DFT results

Task: estimate the PBEsol (partly with r²SCAN force constants) + T-matrix and Boltzmann transport result for a N-on-O substitution (NO) in magnesia (charge -1, defect conc. 1E20 cm-3, w/o free-carrier scattering) (remark: the same calculation in r2SCAN missed its lab check on dopants that give free carriers; the defect's scattering is probably a little low).
Answer: mean phonon-defect scattering rate τ⁻¹ at a frequency of 2 THz 0.0059 ns⁻¹, mean phonon-defect scattering rate τ⁻¹ at a frequency of 3 THz 0.11 ns⁻¹, mean phonon-defect scattering rate τ⁻¹ at a frequency of 4 THz 0.65 ns⁻¹, mean phonon-defect scattering rate τ⁻¹ at a frequency of 6 THz 6.5 ns⁻¹, mean phonon-defect scattering rate τ⁻¹ at a frequency of 8 THz 34 ns⁻¹ and mean phonon-defect scattering rate τ⁻¹ at a frequency of 12 THz 74 ns⁻¹

Task: estimate the PBEsol (partly with r²SCAN force constants) + T-matrix and Boltzmann transport result for Ta on Al's site in wurtzite AlN (P63mc) (charge +2, no free-carrier scattering, 1e20 defects/cm³) (remark: the same calculation in r2SCAN missed its lab check on dopants that give free carriers; the defect's scattering is probably a little low).
Answer: mean phonon-defect scattering rate τ⁻¹ at a frequency of 2 THz 11 ns⁻¹, mean phonon-defect scattering rate τ⁻¹ at a frequency of 3 THz 290 ns⁻¹, mean phonon-defect scattering rate τ⁻¹ at a frequency of 4 THz 400 ns⁻¹, mean phonon-defect scattering rate τ⁻¹ at a frequency of 6 THz 98 ns⁻¹, mean phonon-defect scattering rate τ⁻¹ at a frequency of 8 THz 100 ns⁻¹ and mean phonon-defect scattering rate τ⁻¹ at a frequency of 12 THz 120 ns⁻¹

Q: What does r²SCAN + T-matrix and Boltzmann transport give for V on Zn's site in wurtzite ZnO (P63mc) (charge +3, no free-carrier scattering, 1e20 defects/cm³) (remark: this method missed its lab check on dopants that give free carriers; the defect's scattering is probably a little low)?
A: The mean phonon-defect scattering rate τ⁻¹ at a frequency of 1.5 THz is 4.7 ns⁻¹, the mean phonon-defect scattering rate τ⁻¹ at a frequency of 2 THz is 22 ns⁻¹, the mean phonon-defect scattering rate τ⁻¹ at a frequency of 3 THz is 130 ns⁻¹ and the mean phonon-defect scattering rate τ⁻¹ at a frequency of 4 THz is 110 ns⁻¹.

Q: What does HSE06 (partly with r²SCAN force constants) + T-matrix and Boltzmann transport give for As on In's site in bixbyite In2O3 (Ia-3) (S6-symmetric In site, charge +2, no free-carrier scattering, 1e20 defects/cm³) (remark: the same calculation in r2SCAN missed its lab check on dopants that give free carriers; the defect's scattering is probably a little low)?
A: The mean phonon-defect scattering rate τ⁻¹ at a frequency of 0.5 THz is 0.013 ns⁻¹, the mean phonon-defect scattering rate τ⁻¹ at a frequency of 1 THz is 0.21 ns⁻¹, the mean phonon-defect scattering rate τ⁻¹ at a frequency of 1.5 THz is 1.1 ns⁻¹, the mean phonon-defect scattering rate τ⁻¹ at a frequency of 2 THz is 3.9 ns⁻¹, the mean phonon-defect scattering rate τ⁻¹ at a frequency of 3 THz is 38 ns⁻¹ and the mean phonon-defect scattering rate τ⁻¹ at a frequency of 4 THz is 87 ns⁻¹.

Task: estimate the PBEsol (partly with r²SCAN force constants) + T-matrix and Boltzmann transport result for a substitutional B impurity at the Zn site in ZnInGaO4 (R3m) (ordered host, 1×10²⁰ defects per cm³ in charge state +1, excluding free-carrier scattering) (remark: the same calculation in r2SCAN missed its lab check on dopants that give free carriers; the defect's scattering is probably a little low; the real, disordered material conducts heat much less well).
Answer: mean phonon-defect scattering rate τ⁻¹ at a frequency of 0.5 THz 0.030 ns⁻¹, mean phonon-defect scattering rate τ⁻¹ at a frequency of 1 THz 0.57 ns⁻¹, mean phonon-defect scattering rate τ⁻¹ at a frequency of 1.5 THz 4.3 ns⁻¹, mean phonon-defect scattering rate τ⁻¹ at a frequency of 2 THz 45 ns⁻¹, mean phonon-defect scattering rate τ⁻¹ at a frequency of 3 THz 67 ns⁻¹ and mean phonon-defect scattering rate τ⁻¹ at a frequency of 4 THz 100 ns⁻¹

Q: What does HSE06 (partly with r²SCAN force constants) + T-matrix and Boltzmann transport give for a Hf-on-In substitution (HfIn) in indium(III) phosphide (charge +1, defect conc. 1E20 cm-3, w/o free-carrier scattering) (remark: the same calculation in r2SCAN missed its lab check on dopants that give free carriers; the defect's scattering is probably a little low)?
A: The mean phonon-defect scattering rate τ⁻¹ at a frequency of 0.5 THz is 0.053 ns⁻¹, the mean phonon-defect scattering rate τ⁻¹ at a frequency of 1 THz is 1.3 ns⁻¹, the mean phonon-defect scattering rate τ⁻¹ at a frequency of 1.5 THz is 12 ns⁻¹, the mean phonon-defect scattering rate τ⁻¹ at a frequency of 2 THz is 28 ns⁻¹ and the mean phonon-defect scattering rate τ⁻¹ at a frequency of 3 THz is 15 ns⁻¹.

Q: What does r²SCAN + T-matrix and Boltzmann transport give for Mn on C's site in 3C-SiC (F-43m) (charge +2, 3 unpaired electrons, Mn relaxed off the site, like an interstitial beside a vacancy, no free-carrier scattering, 1e20 defects/cm³) (remark: this method missed its lab check on dopants that give free carriers; the defect's scattering is probably a little low; leaves out scattering by the defect's spin or reorientation)?
A: The mean phonon-defect scattering rate τ⁻¹ at a frequency of 2 THz is 0.90 ns⁻¹, the mean phonon-defect scattering rate τ⁻¹ at a frequency of 3 THz is 11 ns⁻¹, the mean phonon-defect scattering rate τ⁻¹ at a frequency of 4 THz is 260 ns⁻¹, the mean phonon-defect scattering rate τ⁻¹ at a frequency of 6 THz is 180 ns⁻¹, the mean phonon-defect scattering rate τ⁻¹ at a frequency of 8 THz is 230 ns⁻¹ and the mean phonon-defect scattering rate τ⁻¹ at a frequency of 12 THz is 160 ns⁻¹.

Q: What does HSE06 (partly with r²SCAN force constants) + T-matrix and Boltzmann transport give for a Cr-on-B substitution (CrB) in cubic boron arsenide (charge state +1, 2 unpaired electrons, free-carrier scattering neglected, defect concentration 1 × 10²⁰ cm⁻³) (remark: the same calculation in r2SCAN missed its lab check on dopants that give free carriers; leaves out scattering by the defect's spin or reorientation; from a small supercell, whose images affect the defect strongly)?
A: The mean phonon-defect scattering rate τ⁻¹ at a frequency of 1.5 THz is 1.4 ns⁻¹, the mean phonon-defect scattering rate τ⁻¹ at a frequency of 2 THz is 8.6 ns⁻¹, the mean phonon-defect scattering rate τ⁻¹ at a frequency of 3 THz is 160 ns⁻¹, the mean phonon-defect scattering rate τ⁻¹ at a frequency of 4 THz is 98 ns⁻¹, the mean phonon-defect scattering rate τ⁻¹ at a frequency of 6 THz is 79 ns⁻¹ and the mean phonon-defect scattering rate τ⁻¹ at a frequency of 8 THz is 63 ns⁻¹.

Task: estimate the r²SCAN + T-matrix and Boltzmann transport result for a Sn-on-As substitution (SnAs) in indium(III) arsenide (charge -1, defect conc. 1E20 cm-3, w/o free-carrier scattering) (remark: this method missed its lab check on dopants that give free carriers; the defect's scattering is probably a little low; the host's gap nearly or wholly closes in this functional).
Answer: mean phonon-defect scattering rate τ⁻¹ at a frequency of 0.5 THz 0.047 ns⁻¹, mean phonon-defect scattering rate τ⁻¹ at a frequency of 1 THz 2.3 ns⁻¹, mean phonon-defect scattering rate τ⁻¹ at a frequency of 1.5 THz 67 ns⁻¹ and mean phonon-defect scattering rate τ⁻¹ at a frequency of 2 THz 34 ns⁻¹

Q: What does HSE06 (partly with r²SCAN force constants) + T-matrix and Boltzmann transport give for interstitial H in diamond-cubic Ge (Fd-3m) (charge +1, no free-carrier scattering, 1e20 defects/cm³) (remark: the same calculation in r2SCAN missed its lab check on dopants that give free carriers; rough, as an atom is too loosely held to be harmonic)?
A: The mean phonon-defect scattering rate τ⁻¹ at a frequency of 0.5 THz is 0.0032 ns⁻¹, the mean phonon-defect scattering rate τ⁻¹ at a frequency of 1 THz is 0.054 ns⁻¹, the mean phonon-defect scattering rate τ⁻¹ at a frequency of 1.5 THz is 0.74 ns⁻¹, the mean phonon-defect scattering rate τ⁻¹ at a frequency of 2 THz is 42 ns⁻¹, the mean phonon-defect scattering rate τ⁻¹ at a frequency of 3 THz is 13 ns⁻¹ and the mean phonon-defect scattering rate τ⁻¹ at a frequency of 4 THz is 4.4 ns⁻¹.

Task: estimate the PBEsol (partly with r²SCAN force constants) + T-matrix and Boltzmann transport result for a Co-on-Ga substitution (CoGa) in β-gallia (Ga(oct) site, charge state 0, [defect] = 1 × 10²⁰ cm⁻³) (remark: the same calculation in r2SCAN missed its lab check).
Answer: mean phonon-defect scattering rate τ⁻¹ at a frequency of 1.5 THz 0.44 ns⁻¹, mean phonon-defect scattering rate τ⁻¹ at a frequency of 2 THz 1.7 ns⁻¹, mean phonon-defect scattering rate τ⁻¹ at a frequency of 3 THz 5.9 ns⁻¹, mean phonon-defect scattering rate τ⁻¹ at a frequency of 4 THz 25 ns⁻¹ and mean phonon-defect scattering rate τ⁻¹ at a frequency of 6 THz 58 ns⁻¹

Q: What does PBEsol (partly with r²SCAN force constants) + T-matrix and Boltzmann transport give for Pb on Al's site in α-Al2O3 (R-3c) (charge +1, no free-carrier scattering, 1e20 defects/cm³) (remark: the same calculation in r2SCAN missed its lab check on dopants that give free carriers; the defect's scattering is probably a little low)?
A: The mean phonon-defect scattering rate τ⁻¹ at a frequency of 2 THz is 9.1 ns⁻¹, the mean phonon-defect scattering rate τ⁻¹ at a frequency of 3 THz is 400 ns⁻¹, the mean phonon-defect scattering rate τ⁻¹ at a frequency of 4 THz is 290 ns⁻¹, the mean phonon-defect scattering rate τ⁻¹ at a frequency of 6 THz is 86 ns⁻¹, the mean phonon-defect scattering rate τ⁻¹ at a frequency of 8 THz is 110 ns⁻¹ and the mean phonon-defect scattering rate τ⁻¹ at a frequency of 12 THz is 140 ns⁻¹.